Calculated properties

Q: What does HISS give for Co4Ge in C2/c (spins ferromagnetic)?
A: The total magnetic moment per atom is 1.45 μB/atom.

Q: What does rev-vdW-DF2 give for rhombohedral Sb4MnSe8 in R-3m?
A: The total magnetic moment per atom is 0.29 μB/atom.

Task: estimate the r2SCAN+SOC result for orthorhombic TaMnNi5Rh in Pmmm (-1.6% uniaxial strain along [010]).
Answer: total magnetic moment per atom 0.66 μB/atom

Q: What does DFT-PBEsol give for tetragonal Mn2NiSi in I4/mmm?
A: The total magnetic moment per atom is 0.77 μB/atom.

Q: What does DFT-PBEsol give for orthorhombic Ta2Mn2Cr3Ru in Pmmm (remark: doubtful)?
A: The total magnetic moment per atom is 0.26 μB/atom.

Task: estimate the PBE0 result for tetragonal nickel tantalate in P4_2/mnm.
Answer: total magnetic moment per atom 0.22 μB/atom

Q: What does DFT-r2SCAN give for L12 VPd3 (+1% biaxial strain in the (001) plane)?
A: The total magnetic moment per atom is 0.35 μB/atom.

Q: What does DFT-PBEsol give for monoclinic MoIr3Co2 in C2/m?
A: The total magnetic moment per atom is 0.32 μB/atom.

Q: What does DFT-r2SCAN give for orthorhombic WIr2Co in Amm2?
A: The total magnetic moment per atom is 0.31 μB/atom.

Task: estimate the DFT-r2SCAN result for Li2FeGaF7 in Imma.
Answer: total magnetic moment per atom 0.00 μB/atom

Task: estimate the DFT-r2SCAN result for trigonal Ba3Fe2GeO9 in P-3m1.
Answer: total magnetic moment per atom 0.54 μB/atom

Q: What does DFT-r2SCAN give for orthorhombic manganese aluminum in Imma (spins ferromagnetic)?
A: The total magnetic moment per atom is 1.18 μB/atom.

Q: What does mTASK give for D019 Fe3Ga (spins up-up-down)?
A: The total magnetic moment per atom is 0.59 μB/atom.

Task: estimate the DFT-r2SCAN result for trigonal Ti3IrCo2 in P-3m1 (+1% uniaxial strain along [1-100]).
Answer: total magnetic moment per atom 0.44 μB/atom

Q: What does DFT-PBEsol give for orthorhombic Mo2TiCrN4 in Imma (on the lattice of Hf2TiCrN4)?
A: The total magnetic moment per atom is 0.37 μB/atom.

Task: estimate the LAK result for tetragonal Fe6AlSi in P4/mmm.
Answer: total magnetic moment per atom 1.90 μB/atom
In the lab, Fe3Al0.5Si0.5 (alloy) shows a saturation moment per atom of 1.38 μB (10 K, spontaneous magnetisation, vibrating sample magnetometer).

Q: What does DFT-PBEsol give for orthorhombic MnPt2Ni5 in Cmmm?
A: The total magnetic moment per atom is 0.88 μB/atom.

Task: estimate the DFT-PBEsol result for tetragonal Fe2CoPd9 in P4/mmm (+4.5% shear strain between [001] and [100]).
Answer: total magnetic moment per atom 0.97 μB/atom

Task: estimate the DFT-PBEsol result for MgMnRu4Ga2 in P4/mmm (P4/mmm order with 100% unlike pairs).
Answer: total magnetic moment per atom 0.25 μB/atom

Task: estimate the TM result for orthorhombic Fe3Rh2PdNi6 in Pmm2.
Answer: total magnetic moment per atom 1.22 μB/atom

Q: What does DFT-r2SCAN give for BaSrMnZn2As2O2 in I4mm (+0.5% biaxial strain in the (001) plane)?
A: The total magnetic moment per atom is 0.54 μB/atom.

Q: What does DFT-PBEsol give for MnFe2CoNi in P4mm (remark: doubtful)?
A: The total magnetic moment per atom is 1.26 μB/atom.

Q: What does DFT-PBEsol give for TiCo2Ga in Fm-3m?
A: The total magnetic moment per atom is 0.24 μB/atom.
In experiments on it, the saturation moment per atom is 0.188 μB (at 4.2 or 5 K).

Q: What does DFT-HSE06 give for trigonal Bi3RuAl2O9 in P-3m1?
A: The total magnetic moment per atom is 0.07 μB/atom.